Simulation summary

When trigonal InAl2BP4 (space group P3m1) is calculated with PBEsol, the energy of formation is -0.18 eV per atom.
When TaTi3C2N2 (space group P4/mmm) is calculated with SevenNet-0 (machine-learned potential), the energy of formation is -1.28 eV per atom.
We ran r²SCAN on Zr6InAl (space group Pm-3) and found that its energy of formation is -0.28 eV per atom.
When GeSn5C2 (space group R3m) is calculated with r²SCAN, the energy of formation is 0.58 eV per atom.
We ran MS0 on hexagonal TiPt2Ga (space group P63/mmc) and found that its energy of formation is -0.97 eV per atom.
When orthorhombic Sn2Si4GeC (space group Cmm2) is calculated with MS2 (remark: doubtful: it includes the strain energy of another functional's geometry), the energy of formation is 0.37 eV per atom.
We ran HSE06 on cubic Ti5Cu3 (space group Im-3m) (remark: doubtful: it includes the strain energy of another functional's geometry) and found that its energy of formation is 0.15 eV per atom.
When trigonal TiPt2S3Se3 (space group P3m1) is calculated with r2SCAN+D3(BJ), the energy of formation is -0.76 eV per atom.